Within DFT-r2SCAN, Bi3SZr5 in P6_3/mcm, hexagonal is found to have a L* of 76, an a* coordinate in CIELAB color space of 3, a CIELAB b* (+ yellow, − blue) of 5 and a chroma (C*_ab) of 6.